1. CrNiTe2 [P-3m1], +1.5% uniaxial strain along [11-20]: GGA-PBE density of states within about 0.2 eV of the Fermi level 0.652 states/eV per atom, mean Fermi velocity 3.876 10⁵ m/s, spin polarisation near the Fermi level 34.53 %, largest spin moment on one atom 2.666 μB, energy relative to the unstrained cell 1.257 meV/atom, uniaxial stress, positive in tension 1.097 GPa
2. Li2InPb [#225]: r²SCAN (remark: doubtful: the k-mesh, or the interpolation on it, may be too coarse) density of states within about 0.2 eV of the Fermi level 0.289 states/eV per atom, mean Fermi velocity 12.51 10⁵ m/s